Computed values

We ran DFT (r2SCAN) on BeInGaSe4 (I-4) and found that its high-frequency dielectric constant ε∞ (r2SCAN) is 6.68.

We ran DFT (r2SCAN) on the potassium lithium zinc sulfide KLiZnS2 (I-4m2, no. 119) and found that its high-frequency dielectric constant ε∞ (r2SCAN) is 4.13.

When Ba2In2O5 (Ima2) is calculated with DFT (r2SCAN), the high-frequency dielectric constant ε∞ (r2SCAN) is 4.15.

When scheelite erbium orthovanadate is calculated with DFT (r2SCAN), the high-frequency dielectric constant ε∞ (r2SCAN) is 4.67.

When AgAlTeS (Cc, no. 9) is calculated with DFT (r2SCAN), the high-frequency dielectric constant ε∞ (r2SCAN) is 6.54.

We ran DFT (r2SCAN) on AsS2 (C2/m, no. 12) and found that its high-frequency dielectric constant ε∞ (r2SCAN) is 12.21.

When the mercury cadmium selenide HgCd3Se4 (P-43m, no. 215) is calculated with DFT (r2SCAN), the high-frequency dielectric constant ε∞ (r2SCAN) is 7.79.

When CuAlTeSe (Cc) is calculated with DFT (r2SCAN), the high-frequency dielectric constant ε∞ (r2SCAN) is 7.88.

When Bi6TeO12 (R-3, no. 148) is calculated with DFT (r2SCAN), the high-frequency dielectric constant ε∞ (r2SCAN) is 5.62.

We ran DFT (r2SCAN) on MgGa2SiN4 (Pmn2_1, no. 31) and found that its high-frequency dielectric constant ε∞ (r2SCAN) is 4.68.

When the cesium silver niobium selenide Cs2AgNbSe4 (Fddd, no. 70) is calculated with DFT (r2SCAN), the high-frequency dielectric constant ε∞ (r2SCAN) is 4.17.

When Li2MgTiO4 (I-4m2) is calculated with DFT (r2SCAN), the high-frequency dielectric constant ε∞ (r2SCAN) is 4.44.

We ran DFT (r2SCAN) on the barium zirconium nitride BaZrN2 (P4/nmm, no. 129) and found that its high-frequency dielectric constant ε∞ (r2SCAN) is 6.79.

When Ag2MgSiTe4 (I-4, no. 82) is calculated with DFT (r2SCAN), the high-frequency dielectric constant ε∞ (r2SCAN) is 7.89.

When the zinc indium tin phosphide ZnIn2SnP4 (I-4, no. 82) is calculated with DFT (r2SCAN), the high-frequency dielectric constant ε∞ (r2SCAN) is 10.11.

We ran DFT (r2SCAN) on the magnesium indium gallium oxide MgInGaO4 (P4_122, no. 91) and found that its high-frequency dielectric constant ε∞ (r2SCAN) is 3.75.